Computed values

According to r²SCAN+rVV10, Pb5Bi4(111) surface (C2/m, no. 12) (remark: perhaps lowered by a distortion) has a γ_surf of 0.47 J/m^2.